Calculated properties

Within LAK on r2SCAN geometries, the 3C polytype of SiC (F-43m) with thallium substituting for 6.25% of the carbon at a dopant density of 3.0×10²¹ cm⁻³ (neutral dopants in a periodic supercell, undoped r2SCAN lattice parameters, without SOC) (remark: not checked against measurements; its carriers are neither clearly free nor bound; the valence band edge is ill-defined) is found to have a computed lowest maj.-spin in-gap IB mean energy, E − E_VBM of 1.12 eV, a computed bottom of the lowest in-gap impurity band (majority spin) above the VBM of 0.91 eV, a computed E_IB,top − E_VBM for the lowest majority-spin in-gap impurity band of 1.63 eV, an occupied fraction of the lowest majority-spin defect band in the energy gap of 100 %, a PDOS weight on Tl of the lowest majority-spin in-gap impurity state of 30 % and a localisation on the atoms neighbouring Tl of the lowest majority-spin in-gap impurity band of 27 %. Within r²SCAN, 4H-SiC (space group P6₃mc) with 1.56% of the Si atoms replaced by V (7.6×10²⁰ cm⁻³) (neutral impurity under periodic boundary conditions, cubic-like (k) site surrounded by 4 C, site-symmetry group m (C_s), cell held at the undoped r2SCAN lattice, without spin-orbit coupling) (remark: not checked against measurements; another form is close in energy, and other methods may prefer it) is found to have a computed lowest maj.-spin in-gap IB mean energy, E − E_VBM of 1.11 eV, a computed bottom of the lowest in-gap impurity band (majority spin) above the VBM of 1.08 eV, a computed E_IB,top − E_VBM for the lowest majority-spin in-gap impurity band of 1.15 eV, an occupied fraction of the lowest majority-spin defect band in the energy gap of 100 %, a PDOS weight on V of the lowest majority-spin in-gap impurity state of 82 % and a localisation on the atoms neighbouring V of the lowest majority-spin in-gap impurity band of 4 %. Within r²SCAN, the 3C polytype of SiC (F-43m) with cadmium substituting for 3.12% of the carbon at a dopant density of 1.5×10²¹ cm⁻³ (neutral dopants in a periodic supercell, undoped r2SCAN lattice parameters, without SOC) (remark: not checked against measurements; its carriers are neither clearly free nor bound) is found to have a computed lowest maj.-spin in-gap IB mean energy, E − E_VBM of 1.57 eV, a computed bottom of the lowest in-gap impurity band (majority spin) above the VBM of 1.42 eV, a computed E_IB,top − E_VBM for the lowest majority-spin in-gap impurity band of 1.89 eV, an occupied fraction of the lowest majority-spin defect band in the energy gap of 100 %, a PDOS weight on Cd of the lowest majority-spin in-gap impurity state of 27 % and a localisation on the atoms neighbouring Cd of the lowest majority-spin in-gap impurity band of 28 %.